1. m-HfO2 (001) slab in vacuum (P21/c, 6 cation layers), biaxial strain ε = -1.5%, bare surfaces: one-shot HSE06 on r²SCAN+rVV10 orbitals and geometries (remark: not checked against measurements; the k-mesh can miss a band edge) electron affinity from the bulk CBM, averaged over both surfaces 2.88 eV
2. a free-standing (100) film of 7 cation layers cut from polar orthorhombic (Pca21) Hf0.5Zr0.5O2, polar axis c, Hf and Zr in alternate planes, bare: HSE06 on r²SCAN+rVV10 geometries (remark: not checked against measurements; the k-mesh can miss a band edge) electron affinity from the bulk CBM at the positive polar surface 2.90 eV, EA (bulk band edge, negative polar face) 3.15 eV